Computed values

## C14H18O8 in P21
DFT-HSE06 results
theoretical minimum direct band gap: 6.33 eV
theoretical electronic band gap Eg with SOC included: 6.33 eV

## tetragonal YbCs₂Br₄ in #139
r2SCAN+SOC results
spin splitting ΔEVB: 0.00 meV
valence-band spin-splitting strength αv: 0.00 eV Å
spin splitting of the conduction band: 0.00 meV
spin-splitting parameter α of the conduction band: 0.00 eV Å

## tetragonal Rh₄ScCa₂As₃ in #115
DFT-r2SCAN results
imaginary part of the interband dielectric function at 3 eV: 14
imaginary part of the interband dielectric function at 5 eV: 7.0

## monoclinic Cu₃TlBr₈ in #6
r2SCAN+U+rVV10 results
DOS at the Fermi level (SOC included): 0.36 per eV per atom

## trigonal AcLi₂RbSb₂ in #164
r2SCAN+rVV10 shifted to the HSE06 gap results
n∞: 2.93
ion-clamped dielectric constant: 8.56
589 nm refractive index: 4.28
long-wavelength birefringence: 0.073
birefringence Δn at 589 nm: 1.471
photon energy at which the direct absorption coefficient reaches 1 μm⁻¹: 1.90 eV

## MgPd5Sb in P4/mmm
DFT-r2SCAN results
bulk resistivity times mean free path along the axis where the product is largest: 20.7 ×10⁻¹⁶ Ω m²

## orthorhombic ZnRhDy in #62
DFT-r2SCAN results
modulus of elasticity in shear: 33.3 GPa
Young's modulus E: 90.8 GPa
transverse contraction ratio: 0.37
ρ: 9.93 g/cm3
K: 112 GPa
universal elastic anisotropy (AU): 0.72

## Ra2LaPaO6 in C2/m
DFT-r2SCAN results
electron density-of-states effective mass: 25 m_e
effective conduction band density of states (300 K): 3.1e+21 per cm³
ΔE to next CB: 0.43 eV
effective hole mass: 1.3 m_e
density of states effective mass of holes: 1.4 m_e
valence-band effective DOS at 300 K: 4.3e+19 per cm³

## tetragonal AuPdSb in #107
DFT-r2SCAN results
magnitude of e²qQ/h at the Sb site: 143 MHz
highest-frequency Sb NQR line: 42.8 MHz

## orthorhombic Zn₅PdSr₆ in #65
DFT-r2SCAN results
electronic density of states at the Fermi level N(EF): 0.73 per eV per atom

## monoclinic SnK₃Te₃ in #14
r2SCAN+rVV10 results
conduction-band effective mass along the bc-plane normal: 0.68 m_e
electron m* (∥ b): 0.99 m_e
electron effective mass along c: 3.3 m_e

## La4Ni3Al16 in P4/mmm
DFT-r2SCAN results
mean imaginary part of the interband dielectric function from 800 to 2500 nm: 38